Calculated properties

low quartz (SiO2), Hf_{Si}–O_{i} complex, charge -1, C1 symmetry, atom: the defect's O, with 1 Si, 1 Hf and 1 O as neighbours by RPBE at r2SCAN's lattice => single-atom (Einstein) wavenumber (stiffest axis, with all other atoms held) 547 cm-1
bare TiN(100), reaction WOCl4 → WOCl3* + Cl*, 1.16 nm² cell by rev-vdW-DF2//r2SCAN+rVV10 (remark: not checked against measurements) => reaction energy (from the separated reactants to the adsorbed products) -4.43 eV
MoOCl3* + B* → MoOCl2* + BCl* step on the (110) surface of Mo by RPBE//rev-vdW-DF2 (remark: this method puts whole depositions too far uphill) => reaction energy (each species adsorbed separately) -0.13 eV
gaseous POCl2, name: dichlorooxophosphorus by ωB97M-V without VV10//ωB97X-D3(BJ) (remark: not checked against measurements) => mean static electronic polarizability 8.47 Å³
melt-quenched amorphous InGaZnO4 (quench rate 3 K/ps), mean spectrum of 8 random O atoms, melt-quench model no. 1, without defects, 1 eV smearing, energy calibration from the experimental ZnO peak position by r2SCAN with a full core hole (remark: such values missed their lab check; a learned potential made the glass) => onset of the O K-edge absorption (where the cross-section reaches 0.25 Mb) 532.14 eV, centroid of the O K-edge absorption (over 528 to 548 eV) 538.50 eV, peak energy of the O K-edge absorption (the only peak) 534.3 eV
Pd/1H-MoS2 free-standing monolayer with two adjacent top-face S monovacancies (one Pd atom), where the adatom comes to rest from above, 2D periodic sheet model with 79 atoms by HSE06+rVV10 on r2SCAN+rVV10 geometries => highest filled level relative to the vacuum (on the atom's side) -6.20 eV, lowest empty level relative to the vacuum (on the atom's side) -4.61 eV
Si(100)-2×1 saturated with coadsorbed OH and H (one pair per dimer, all OH on one side of the row), reaction O-H* + AlMe3 → O-AlMe2* + CH4 (first ligand exchange), lateral cell size 1.18 nm² by transition-state theory on RPBE//r2SCAN+rVV10 (remark: r2SCAN+rVV10 missed its lab check on barriers) => log10 of the rate of crossing the barrier in s⁻¹ (from the gas at 1 Torr, per free site, 400 °C) -1.1
RuSi in Pm-3m, free-standing 1.09 nm thick (111) film, 13 atomic layers, both faces Si-terminated, 300 K, current along [10-1] by PBEsol on rescaled r2SCAN geometries (remark: not checked against measurements) => ballistic conductance per width (Fermi level shifted by -0.2 eV) 8.50 G₀/nm, ballistic conductance per width (Fermi level shifted by -0.1 eV) 7.72 G₀/nm, ballistic conductance per width (Fermi level shifted by +0.1 eV) 6.48 G₀/nm, ballistic conductance per width (Fermi level shifted by +0.2 eV) 6.21 G₀/nm
Cu adatom on Cu(100), 1.5% biaxial tension by PBEsol (remark: the same calculation in r2SCAN+rVV10 missed its lab check on metal adatoms) => adsorption energy from the free atom (negative if bound) -3.404 eV
α-Al2O3, point defect Ir_{Al}, q = 0 by r2SCAN => Bader charge of O (mean over 6 atoms 2.0 Å from the defect's centre) -1.48 e, Bader charge of Al (one atom 2.6 Å from the defect's centre) 2.51 e, Bader charge of Al (mean over 3 atoms 2.8 Å from the defect's centre) 2.51 e, Bader charge of O (mean over 3 atoms 3.2 Å from the defect's centre) -1.67 e, Bader charge of Al (mean over 2 atoms 3.3 Å from the defect's centre) 2.51 e
bare W(110), pentakis(dimethylamido)tantalum adsorbed on a full inhibitor layer of butanethiol (bound by BuSH → C4H9* + S* + ½ H2; 2.7 per nm²), less one molecule per cell,, 1.48 nm² cell by rev-vdW-DF2//r2SCAN+rVV10 (remark: not checked against measurements; the inhibitors move aside, over an unknown barrier) => molecular adsorption energy (negative if bound) -1.09 eV
atomic Si adsorbed on Si-terminated CoSi2(111) precovered with 16.1 Si per nm², lateral cell area: 1.49 nm² by rev-vdW-DF2 (remark: this method missed its lab check on clean surfaces; the clean surface's cell may differ in width) => change in adsorption energy from the clean surface (positive if weaker) 0.53 eV
the reaction Al(N(CH3)2)3Cl* → Al(N(CH3)2)3* + Cl* on Al/Ir-terminated IrAl(110) by RPBE//rev-vdW-DF2 => activation barrier from the adsorbed reactant 0.91 eV
h-BN in P63/mmc, interstitial P by r2SCAN+rVV10 (remark: the spin is unsure; a lower state may be missing) => local moment on the P atom (charge +2, in its PAW sphere) 0.39 μB, local moment on the P atom (charge +1, in its PAW sphere) 0.72 μB, local moment on the P atom (charge 0, in its PAW sphere) 0.34 μB, local moment on the P atom (charge -2, in its PAW sphere) 0.18 μB
HCl-induced splitting of In(OH)2(H2O)-AsH2 (InAs model cluster) at its In–As bond under aqueous conditions, explicit solvation by 3 extra waters, 1 molar etchant in preassociated form, bond from metal to entering group formed first by PBE0-D3(BJ)/SMD//B3LYP-D4 (remark: this method missed its lab check; includes the metal's uptake of water; the metal may hold too few waters) => Gibbs energy of the reactant complex relative to the separated reactants (25 °C) -57.3 kJ/mol, Gibbs energy of the first transition state relative to the separated reactants (In-Cl forms, 25 °C) -36.4 kJ/mol, Gibbs energy of the first intermediate relative to the separated reactants (with the bond whole and a new group other than water on the metal, 25 °C) -80.6 kJ/mol, Gibbs energy of the second transition state relative to the separated reactants (H transfer, 25 °C) 12.5 kJ/mol, Gibbs energy of the second intermediate relative to the separated reactants (with the bond whole and a new group other than water on the metal, 25 °C) -20.2 kJ/mol, Gibbs energy of the third transition state relative to the separated reactants (In-As breaks, 25 °C) -5.7 kJ/mol
wurtzite AlN doped with Ca on 12.5% of cation sites and charge-compensated by vacancies on 4.17% of the N sites, no applied stress, one SQS realization with cell contents Al42Ca6N46 by r2SCAN+rVV10 (remark: not checked against measurements) => lattice constant a 3.178 Å, lattice constant c 5.010 Å
reaction Ru(acac)2(CO)2* + H* → Ru(acac)(CO)2* + Hacac* on Ru(0001) precovered with 5.0 H per nm², 1.59 nm² cell, Hacac: acetylacetone (enol), acac: acetylacetonate by optB88-vdW//rev-vdW-DF2 (remark: the same calculation in rev-vdW-DF2 missed its lab check on clean surfaces' barriers; the search may have missed a lower arrangement of the layer; only an estimate, as no saddle converged) => activation barrier from the separately adsorbed reactants 1.36 eV
wurtzite Al0.67Sc0.33N(0001) film sandwiched between two Al(001) electrodes under short-circuit boundary conditions, 8 cation planes thick, ordered alloy with zigzag chains of the rarer cation, fcc Al strained to fit the film, abrupt single-domain model, at the interface that the polarization points toward by r2SCAN+rVV10 (remark: not checked against measurements; an electrode reconstructed) => distance from the film's outermost cations to the electrode's first plane 2.67 Å, buckling of the electrode's first plane 0.25 Å, Bader charge of the nearer half of the electrode -2.75 e/nm², mean Bader charge of the film's outermost N -2.23 e, greatest height of the film's N beyond its outermost cations -0.51 Å
monoclinic ZrO2 in P21/c, Sn on Zr's site, in its lowest form at each charge by DD-r2SCAN (remark: the supercell may bias an open shell's anisotropy; not checked against measurements) => slope of the formation energy with tensile biaxial strain in the (001) plane (charge +1, Fermi level at the valence band top) 34 meV/%, slope of the formation energy with tensile strain under uniaxial stress along [100] (charge +1, Fermi level at the valence band top) 14 meV/%
amorphous multicomponent oxide with In, Ga and Zn cations in a mole ratio of 5:1:3, In atom (bonded to 5 O; 2.47 Å from the defect) at an O vacancy holding one H (charge -1; as H on metal; the missing O was bonded to 3 In and 1 Zn; nearest metals In at 1.7 Å, Zn at 2.1 Å, In at 2.5 Å, In at 2.6 Å and In at 3.4 Å) by r2SCAN (remark: not checked against measurements; a learned potential made the glass; it may ionize in a larger cell; metals trap two of the electrons, and in HSE06 such forms are almost never as stable as charge +1; without the cell's charged background, about 0.2 eV higher per unit of positive charge; with the core hole its sign may differ) => initial-state In 1s binding-energy shift (relative to its element's mean in the defect-free film) -0.25 eV, initial-state In 1s binding-energy shift (relative to the same atom without the defect) -0.40 eV
bulk GaF3 in R-3c, etch reaction GaF3(s) + 3 CH4(g) → Ga(CH3)3(g) + 3 HF(g) by r2SCAN+rVV10 => overall reaction energy per atom removed 5.96 eV
amorphous multicomponent oxide with In, Ga and Zn cations in a mole ratio of 1:2:1, Ga atom (with a share of the trapped electrons; neighbours O at 1.86, 1.87 and 1.91 Å; nearest metal Zn at 2.70 Å; 1.61 Å from the defect) at an O vacancy (charge 0; the missing O was bonded to 2 Ga and 1 Zn; nearest metals Zn at 1.6 Å, Ga at 1.6 Å, Ga at 1.6 Å, Ga at 3.1 Å and Ga at 3.3 Å) by LAK ΔSCF on r2SCAN geometries (remark: not checked against measurements; a learned potential made the glass) => core-level Ga 2p binding-energy shift (relative to its element's mean in the defect-free film) 0.05 eV
one Hf atom on free-standing monolayer 1H-TaS2 with one S vacancy in the upper face by r2SCAN+rVV10 on rev-vdW-DF2 geometries (remark: this method missed its lab check; noisy, as this method makes the sheet falsely magnetic) => binding energy (at its deepest site, against the free atom, positive if bound) 6.59 eV, energy relative to the free atom (at the transition state for passing through) -4.50 eV, energy relative to an adatom on the pristine sheet (at its deepest site) 0.43 eV, energy relative to an adatom on the pristine sheet (at the transition state for passing through) 2.52 eV
amorphous multicomponent oxide with In, Ga and Zn cations in a mole ratio of 5:1:6, O atom (bonded to 1 In and 2 Zn at 1.89 to 2.03 Å), defect-free, melt-quenched sample 4 by r2SCAN (remark: such values missed their lab check; a learned potential made the glass) => quadrupole coupling C_Q of ¹⁷O 4.52 MHz, field-gradient asymmetry η 0.58